Calculated properties

At the r²SCAN+rVV10 level, a C atom (in C11H22HfN3; bonded to 2 C and Hf, and to Si of the surface) of reacted HfCp(NMe2)3 (split into C11H22HfN3 (on N and Si) and H (on N)) on clean β-Si3N4(0001) surface (at a coverage of 0.67/nm²) (remark: the surface is metastable, as it has a lower form; other products may be lower) shows a bonded C–C distance of 1.43 Å, a C–Hf bond length of 2.47 Å, a r(C_ads–Si_surf) of 1.88 Å and a height along the surface normal, measured from the adsorbate-free slab's topmost heavy atom of 1.5 Å.
According to harmonic transition-state theory on optB88-vdW//rev-vdW-DF2, the elementary step Ru(CO)5* → Ru(CO)4* + CO* on Ru(0001) in the presence of 7.5 preadsorbed CO per nm² (lateral cell area: 1.59 nm²) (remark: the same calculation in rev-vdW-DF2 missed its lab check on clean surfaces' barriers; the saddle has no imaginary mode on a rigid slab; may be too fast, as any rise to the separated fragments isn't counted) has a log10 of the reactive sticking coefficient at 300 °C, neglecting site blocking by the layer of 0.0.
At the r²SCAN ΔSCF level, a Zn atom (neighbours O at 1.96, 1.96 and 2.05 Å; H at 1.68 Å; nearest metal Zn at 2.61 Å; 1.68 Å from the defect) at an O vacancy holding one H (charge -1; as H on metal; the missing O was bonded to 4 Zn; nearest metals Zn at 1.6 Å, Zn at 1.7 Å, Zn at 1.7 Å, Zn at 2.2 Å and Zn at 3.5 Å) in amorphous gallium zinc oxide with an atomic Ga:Zn ratio of 1:5 (remark: not checked against measurements; a learned potential made the glass; metals trap two of the electrons, and in HSE06 such forms are almost never as stable as charge +1; without the cell's charged background, about 0.2 eV higher per unit of positive charge) shows a ΔEB(Zn 2p) with respect to the pristine-film Zn average of 0.35 eV.
At the HISS level, an intact O2 molecule in the interstitial space of amorphous In–Ga–Zn oxide (In/Ga/Zn = 2/1/3) (mean for sites next to voids, Fermi energy at the conduction band edge, with respect to gaseous O2) (remark: a learned potential made the glass; not checked against measurements, and a related check on crystals missed; without dispersion) shows a ΔEf (charge -1) of 0.35 eV.
At the PBE0-D3(BJ)//ωB97X-D3(BJ) level, gaseous Mo(CO)5 (name: pentacarbonylmolybdenum) shows an adiabatic electron affinity Eea of 2.00 eV.
At the LAK on r²SCAN geometries level, a Zn atom (bonded to 4 O; 3.88 Å from the defect) at an O vacancy (charge +2; the missing O was bonded to 4 Zn; nearest metals Zn at 1.9 Å, Zn at 2.0 Å, Zn at 2.2 Å, Zn at 2.5 Å and Zn at 3.4 Å) in a-InGaZnO (In:Ga:Zn = 1:1:4) (remark: such values missed their lab check; a learned potential made the glass; includes a lasting rearrangement of the glass) shows a C_Q(⁶⁷Zn) of 31.7 MHz.
At the DFT (r2SCAN) level, carbon substituting for oxygen near the interface of amorphous Al2O3 on amorphous InGaZn4O7 (6.6 Å deep in a-InGaZn4O7, measured from interface 1) (remark: one site in one model; one charge is only metastable; the glass itself may hold the carrier; includes a wider rearrangement of the stack; the same calculation in HSE06 missed its lab check) shows a +2/-2 CTL referenced to the VBM of amorphous InGaZn4O7 of 1.71 eV, a +1/0 CTL referenced to the VBM of amorphous InGaZn4O7 of 1.38 eV and a 0/-1 CTL referenced to the VBM of amorphous InGaZn4O7 of 1.64 eV.
According to ωB97M-V/SMD//B3LYP-D4 with no outer waters, aqueous [Mn(C2H3O2)(H2O)5]²⁺ (octahedral, quintet, ligand bound by 1 carboxyl O; ligand, in any protonation state: acetate) has a Mn charge in Knizia's intrinsic atomic orbital scheme of 1.75 e, an IAO-based charge of coordinated acetate of -0.46 e, a mean IAO fragment charge per aquo ligand of 0.14 e, an IAO charge on the most positive H of 0.458 e and a net spin population (α − β) on Mn of 3.88.
According to r²SCAN-D4//ωB97X-D3(BJ), the product complex of the gas-phase ligand exchange In(CH3)3 + Al(N(CH3)2)3 → In(N(CH3)2)(CH3)2 + Al(N(CH3)2)2(CH3) (singlet) (remark: not checked against measurements) has an enthalpy relative to the separated reactants at 298 K of -177.5 kJ mol⁻¹.
According to r²SCAN+rVV10, an antipolar Pbca Hf0.5Zr0.5O2 (001) slab in vacuum (6 cation layers) (indices on the 10.0×5.2×5.1 Å cell, Hf/Zr in alternate planes, no passivation, 2 Gd_Hf and 1 V_O per 53 Å² supercell, dopants in the top cation layer) (remark: not checked against measurements; includes a lasting rearrangement of the host) has a layer-resolved mean bond-vector change on doping, cation layer 1 from the dopant side of 0.75 Å, a layer-resolved mean bond-vector change on doping, cation layer 2 from the dopant side of 0.34 Å, a layer-resolved mean bond-vector change on doping, cation layer 3 from the dopant side of 0.13 Å, a layer-resolved mean bond-vector change on doping, cation layer 4 from the dopant side of 0.03 Å, a layer-resolved mean bond-vector change on doping, cation layer 5 from the dopant side of 0.02 Å and a layer-resolved mean bond-vector change on doping, cation layer 6 from the dopant side of 0.01 Å.
According to DFT (r2SCAN), 2D PbSnTe2 (SnS prototype), top Sn+Te, bottom Pb+Te (diagonal polar variant, own equilibrium lattice constants) (remark: not checked against measurements) has an E − E_polar of 2.46 meV per 4-atom cell.
According to hybrid DFT (HSE06), P on Si's site with added H near the interface of nitrided SiO2 on the polar faces of 4H-SiC (depth 3.3 Å into 4H-SiC measured from interface 1, the (0001) Si face of 4H-SiC facing nitrided SiO2) (remark: one site in one model; the passivant doesn't stay bonded at the defect; not checked against measurements) has a reaction energy ΔE for passivation with H2 molecules as the atom reservoir (ΔE < 0 if exothermic, EF at midgap in 4H-SiC) of 1.52 eV.